Computed values

We ran r2SCAN+rVV10 on orthorhombic ScFeSi [Pnma] (non-spin-polarized) and found that its volume is 14.4 Å^3/atom.
We ran GGA-PBEsol on cubic LiMgPtAl [F-43m] and found that its net magnetization is 0.00 μ_B/atom.
We ran HSE on tetragonal Ba3Al2O6 [I4/mmm] and found that its theoretical VBM–CBM gap is 3.06 eV.
When beta-Y2Si2O7 is calculated with HSE, the smallest HSE06 direct gap between the first and second conduction bands near the band edge (up to 5 eV) is 0.97 eV.
When rhombohedral Cu3Ir3S8 [R-3m] is calculated with r²SCAN, the mass per unit volume is 7.16 g/cm^3, the energy above the lowest-energy combination of other phases is 44 meV per atom, the E_coh is 4.47 eV/atom and the electronic density of states at the Fermi level N(EF) is 0.62 per eV per atom.
We ran r²SCAN on the (311) surface of Fe2MoAl [Fm-3m] and found that its surface energy per unit area is 2.66 J/m².
When trigonal Ti2SnO6 [P-31m] is calculated with r²SCAN, the bulk modulus B0 is 222 GPa.
We ran r²SCAN on an isolated O solute atom in delta-WC and found that its C-site substitutional solution enthalpy of O is -2.51 eV, its C-site substitutional solution enthalpy of O at solute saturation is 0.64 eV and its misfit volume of substitutional oxygen on the carbon sublattice is -0.1 Å^3.
When a (031)-oriented surface of orthorhombic Ti5Si4 [Pnma] is calculated with GGA-PBEsol, the surface energy per unit area is 2.21 J/m².
When cubic Cs16Ag8LaSc7Br48 [Fm-3m] is calculated with HSEsol, the mass per unit volume is 4.59 g/cm^3 and the energy above the lowest-energy combination of other phases is 8 meV per atom.
We ran the study of adsorption in BEEF-vdW (on RPBE's structures) on a (10-10)-oriented surface of trigonal LiIr2O6 [P321] and found that its BEEF-vdW ensemble spread of the H* binding energy is 0.14 eV, its BEEF-vdW ensemble spread of the S* binding energy is 0.51 eV and its spread of the difference between the H* and S* binding energies across the BEEF-vdW ensemble is 0.45 eV.
When the (001) surface of Pb2V2O7 [P21/c] is calculated with r2SCAN+U, the adsorption energy for H2O bound to a cationic metal or metalloid centre is -0.52 eV.
We ran r²SCAN on triclinic Sr15Cu8MgIr8O48 [P1] and found that its volume is 12.2 Å^3/atom.
We ran r2SCAN+rVV10 on CeZnSbO [P4/nmm] and found that its mass per unit volume is 6.92 g/cm^3, its energy above the lowest-energy combination of other phases is -32 meV per atom, its E_coh is 4.80 eV/atom and its electronic density of states at the Fermi level N(EF) is 0.06 per eV per atom.
We ran r²SCAN on tetragonal CaPd3P [P4/nmm] and found that its bulk modulus B0 is 117 GPa.
We ran HSE06 with spin-orbit coupling where it matters, at 300 K on orthorhombic La4Ga6O15 [Ima2] and found that its conduction-band DOS effective mass from HSE06 is 0.38 m₀.
When monoclinic Ta5Rh [C2/m] is calculated with the RPA on formation and cohesion (on r2SCAN's orbitals), the formation energy E_f at the RPA level is -0.22 eV/atom and the cohesive energy in the random-phase approximation is 7.89 eV/atom.
When CuAlSnS4 [P4122] is calculated with r2SCAN+rVV10, the mass per unit volume is 4.27 g/cm^3, the energy above the lowest-energy combination of other phases is -20 meV per atom and the E_coh is 4.18 eV/atom. Measurements on CuAlSnS4 (α, cubic) find a density of 4.171 g/cm³ (calculated from X-ray cell).
We ran r²SCAN on Sr3Rh2Sn7 [Cmmm] and found that its ΔHf is -0.59 eV/atom.
We ran r2SCAN+rVV10 on a (010)-oriented surface of orthorhombic ZrGeTe4 [Cmc21] and found that its E_vac − E_CBM (semilocal DFT) is 4.32 eV and its semi-local DFT ionization potential (IP) is 4.71 eV.
We ran GGA-PBEsol on a (10-11)-oriented surface of Cr2GaC MAX phase [P63/mmc] and found that its surface energy per unit area is 2.23 J/m².
When interstitial Na in hexagonal SrAl2O4 [P63] is calculated with the study of a defect (r2SCAN, against HSE06's band edges), the energy of formation of the defect with the Fermi energy at the gap centre, in the growth limit that favours it is -1.28 eV and the interstitial formation energy at mid-gap (elemental reference) is -1.32 eV.
We ran r²SCAN on orthorhombic MgB2C2 [Pnnm] and found that its mass per unit volume is 2.53 g/cm^3, its energy above the lowest-energy combination of other phases is -113 meV per atom and its E_coh is 6.09 eV/atom.
We ran r²SCAN on monoclinic Ga10Ge2O19 [Pm] and found that its mass per unit volume is 4.88 g/cm^3, its energy above the lowest-energy combination of other phases is 59 meV per atom and its E_coh is 4.88 eV/atom.
We ran r2SCAN+rVV10 on a (110)-oriented surface of cubic Gd3GaO [Pm-3m] and found that its surface energy per unit area is 1.27 J/m².
We ran HSE on monoclinic AgMnBr4 [P21/c] and found that its theoretical VBM–CBM gap is 0.76 eV.
When rhombohedral ScBr [R-3m] (non-spin-polarized) is calculated with r2SCAN+D4, the mass per unit volume is 3.92 g/cm^3 and the electronic density of states at the Fermi level N(EF) is 2.175 per eV per atom.
We ran r²SCAN on tetragonal Fe5GeB2 [I4/mcm] and found that its ΔHf is -0.16 eV/atom.
We ran r²SCAN on tetragonal Mg7In5 [P4/mmm] and found that its net magnetization is 0.00 μ_B/atom.
We ran r²SCAN on rhombohedral Zr5Sn2C3 [R-3m] and found that its net magnetization is 0.00 μ_B/atom.
When the (10-14) surface of Zn2InSbO6 [R3] is calculated with r²SCAN, the surface energy per unit area is 1.41 J/m².
We ran r2SCAN+rVV10 on triclinic AgC6F5 [P-1] and found that its ΔHf is -0.66 eV/atom.